Computed values

Q: What does r2SCAN give for Hf3Ni2Rh in Cmmm?
A: The E_f is -0.56 eV atom⁻¹.

Q: What does r2SCAN give for PbGeSbO6 in #163?
A: The E_f is -1.49 eV atom⁻¹.

Task: estimate the r2SCAN result for TiIrCuAl in #216.
Answer: E_f -0.72 eV atom⁻¹

Q: What does r2SCAN give for K2TaSbO6 in #225?
A: The E_f is -2.34 eV atom⁻¹.

Q: What does r2SCAN give for Ba2NF in #160?
A: The E_f is -1.95 eV atom⁻¹.

Q: What does r2SCAN give for Zr3Ir2CuGa2Al in Amm2?
A: The E_f is -0.81 eV atom⁻¹.

Task: estimate the r2SCAN+rVV10 result for Fr4BrCl3 in #65.
Answer: E_f -2.15 eV atom⁻¹

Q: What does r2SCAN give for Sc2CuAl8 in P4/mmm?
A: The E_f is -0.37 eV atom⁻¹.

Q: What does r2SCAN give for Ti4TaIr in #12?
A: The E_f is -0.39 eV atom⁻¹.

Task: estimate the r2SCAN+rVV10 result for FrPdH in #63.
Answer: E_f -0.25 eV atom⁻¹

Task: estimate the r2SCAN+rVV10 result for LuPo in #225.
Answer: E_f -0.83 eV atom⁻¹

Q: What does r2SCAN give for Sr3Cu6P5 in #59?
A: The E_f is -0.63 eV atom⁻¹.

Task: estimate the r2SCAN result for La2Rh12Sb7 in P-3.
Answer: E_f -0.64 eV atom⁻¹

Q: What does r2SCAN give for Ni2RhIr2 in C2/m?
A: The E_f is 0.01 eV atom⁻¹.

Q: What does r2SCAN+rVV10 give for K2Ag2BaCl6 in #12?
A: The E_f is -1.80 eV atom⁻¹.

Task: estimate the r2SCAN result for NiPd12Bi3 in #123.
Answer: E_f -0.17 eV atom⁻¹

Task: estimate the r2SCAN result for Ga8O5(BO4)(BO3)3 in #8.
Answer: E_f -2.23 eV atom⁻¹

Q: What does r2SCAN give for In in #225?
A: The E_f is 0.00 eV atom⁻¹.

Task: estimate the r2SCAN result for CaRh2Sn in #123.
Answer: E_f -0.56 eV atom⁻¹

Q: What does r2SCAN give for K2LaIO6 in #225?
A: The E_f is -1.86 eV atom⁻¹.

Q: What does r2SCAN+rVV10 give for C14H20N2O2 in #4?
A: The E_f is -0.18 eV atom⁻¹.

Q: What does r2SCAN give for SrAlCmO4 in #107?
A: The E_f is -3.36 eV atom⁻¹.

Q: What does r2SCAN give for Ba2Ge in Pnma?
A: The E_f is -0.64 eV atom⁻¹.

Task: estimate the r2SCAN result for Ho3(SeO3)4F in #186.
Answer: E_f -2.23 eV atom⁻¹

Q: What does r2SCAN+U+rVV10 give for NH4FeCl3 in #1?
A: The E_f is -0.87 eV atom⁻¹.

Q: What does r2SCAN give for Zr4CuZn in #97?
A: The E_f is -0.15 eV atom⁻¹.

Q: What does r2SCAN give for Mg2AlSn in #139?
A: The E_f is -0.03 eV atom⁻¹.

Task: estimate the r2SCAN+rVV10 result for Ba2CdBiAs in #36.
Answer: E_f -1.06 eV atom⁻¹

Task: estimate the r2SCAN result for CrPtZn2 in #225.
Answer: E_f -0.39 eV atom⁻¹

Q: What does r2SCAN+rVV10 give for Cs4Np3VS8 in #166?
A: The E_f is -1.75 eV atom⁻¹.

Q: What does r2SCAN give for LiPuNb2N4 in #10?
A: The E_f is -1.30 eV atom⁻¹.

Q: What does r2SCAN+rVV10 give for TiF4 in #15?
A: The E_f is -3.63 eV atom⁻¹.
In experiments on TiF4 (Pnma), the formation enthalpy is -1649 kJ/mol (298 K, fluorine bomb calorimetry).